Computed values

When Ag1 Cl1 F1 (C2/c) is calculated with HSE, the largest atomic moment is 0.44 μB and the magnetisation is 0.00 T.
When Cu2 Ge1 S2 Te2 Zn1 (Pmn21) (temperature: 600, carriers: electrons, doping: 19) is calculated with r²SCAN, the ratio of the best axis's peak power factor with electrons at 600 K by AMSET to the worst axis's at that doping is 8.0, the peak figure of merit with electrons at 600 K for an assumed lattice is 0.70, the electrons' deformation potential is 3.6 eV, the electronic permittivity, as AMSET was given it is 9.9, the static permittivity, as AMSET was given it is 12.0 and the polar phonon's effective energy is 28 meV.